NbGeSb [#129] by r²SCAN -> room-temperature resistivity 38.3 μΩ-cm
Bi2OTe2 [#166] by r2SCAN+rVV10 -> ρ_calc 8.23 g/cm^3, energy relative to competing phases 208 meV/atom, E_coh per atom 3.02 eV/atom
SrCu4As2 [R-3m] by r2SCAN, from the optical spectrum -> ħω_p (Drude) 2.89 eV
η2-CuAl [C2/m] by r²SCAN -> net magnetic moment μ 0.00 μB/atom